Computed values

Compound, Symmetry, Functional, Transverse speed of sound in a polycrystal [km/s], Elastic Debye temperature [K]
MgAgPdPt, Pmmm, HSE, 2.103, 279.4